When PbPSe$_{3}$ (space group P2$_{1}$/c) is calculated with DFT (PBE), the formation energy is -0.33 eV/atom.
We ran DFT (PBE) on Cs2ZrF4I2 (space group P4/mmm) and found that its density of states at the Fermi energy is 0.515 states/eV per atom.